ScFe3Ge2 (P6/mmm) by r2SCAN meta-GGA -> plasma energy 1.62 eV, r.m.s. Fermi speed 2.74 ×10⁵ m/s, bulk resistivity × electron mean free path 55.8 ×10⁻¹⁶ Ω m², lowest plasma frequency ωp 1.43 eV, maximum plasma frequency 1.93 eV, product of bulk resistivity and mean free path (ρ0λ) along the optimal axis 48.1 ×10⁻¹⁶ Ω m²
tetragonal Sc4SiS3 (#139) by r2SCAN meta-GGA -> electronic density of states at the Fermi level N(EF) 0.37 per eV per atom